[PBEsol+DMFT] CrPtPdCu [F222]: maximum long-time d-shell magnetic moment in the paramagnetic phase = 3.723 μ_B, largest instantaneous d-shell moment m_inst = 3.920 μ_B
[HSE06+D3(BJ)] ZnYAsS [R-3m]: B_0 = 77 GPa
[LDA+SOC] PtV [Pm-3m], at the lattice parameters of VRu (remark: doubtful): average DOS within approximately ±0.2 eV of the Fermi level = 2.005 states/eV per atom
[LDA+U] orthorhombic CuGeO3 [Pmma], -1.5% uniaxial strain along [010] (remark: not the ground state): maximum spin magnetic moment on a single atom = 0.725 μ_B
[HSE06] NaCl-type MgSe, -3% [111] uniaxial strain: atomic volume = 20.0 Å³ per atom
[MACE-MPA-0 (machine-learned potential)] ordered AlAs0.5Sb0.5 [P3m1], under biaxial strain of +1% in the (0001) plane: strain energy E_s = 1.879 meV atom⁻¹, half-trace of the in-plane stress tensor (compression negative) = 1.117 GPa
[GGA-PBEsol] SnCdAg2S3Se [Cm]: Hill shear modulus = 15.02 GPa, Hill-averaged Young's modulus = 41.54 GPa, Hill-averaged Poisson ratio = 0.383, polycrystalline longitudinal elastic wave velocity v_l = 3.879 km/s, isotropic aggregate V_S = 1.690 km/s, Debye characteristic temperature from elastic data = 195.5 K
[r²SCAN] CdSiN2 [I-42d], at 10 GPa: relative change in volume ΔV/V_0 = -4.624 %
[rev-vdW-DF2] ordered Cs1.5Rb0.5PdTe2 [C2], under 1 GPa pressure: atomic volume = 36.8 Å³ per atom
[r²SCAN] CuNi2Fe [P4/mmm] (remark: without LO-TO splitting): highest optical phonon frequency at Γ = 293 cm^-1
[TASK] Rh4As4SO3 [Cm]: hole effective mass (harmonic mean over directions) = 0.645 m_0
[GGA-PBEsol] RbBC [P63/mmc]: frequency of the lowest Γ-point optical mode (negative values denote imaginary frequencies) = 66.03 cm^-1
[HSE06] RbLiMg3O4 [Cm]: atomic volume = 12.7 Å³ per atom
[r²SCAN] MnGaO3 [P63/mmc]: atomic volume = 10.4 Å³ per atom
[GGA-PBEsol] InZnAgSe3 [Cm]: B_0 = 57 GPa
[GGA-PBEsol] NaCl2 [I4/mmm] (remark: without LO-TO splitting): highest optical phonon frequency at Γ = 438 cm^-1